Simulation summary

At the r2SCAN+rVV10 level, Th₃Pt₄Zn₄ in Immm shows a calculated VBM–CBM gap of 0.00 eV.

According to G0W0 with spin-orbit coupling, PdGeS₃ in C2/m has a calculated VBM–CBM gap of 2.25 eV.

According to DD-r2SCANH with spin-orbit coupling, CaFe2O4-type CdRh₂O₄ has a calculated VBM–CBM gap of 1.90 eV.

At the r2SCAN level, TlO(OH) in Pmn2₁ shows a calculated VBM–CBM gap of 0.42 eV.

According to r2SCAN, NbPd15Se32 in P1 has a calculated VBM–CBM gap of 0.00 eV.

At the HSEsol level, ordered AgInTe₁.₈₇₅Se₀.₁₂₅ in C2 shows a calculated VBM–CBM gap of 0.95 eV.

At the DD-r2SCANH with spin-orbit coupling level, Ca₃Sn₂O₇ in Cmc2₁ shows a calculated VBM–CBM gap of 5.76 eV.

At the HSE06 level, CaOs₂P₂ in I4/mmm shows a calculated VBM–CBM gap of 0.00 eV.

According to HSE06, Sr₁₁Cd₆Sb₁₂ in C2/m has a calculated VBM–CBM gap of 0.82 eV.

According to an optimally tuned hybrid with spin-orbit coupling, CuCd₂GaTe₄ in I4̄2m has a calculated VBM–CBM gap of 1.52 eV.

At the DD-RSH-CAM with spin-orbit coupling level, K₂Sn₂O₃ in I2₁3 shows a calculated VBM–CBM gap of 2.32 eV.

At the HSE06 level, LiGeSbTe₃ in P3m1 shows a calculated VBM–CBM gap of 1.08 eV.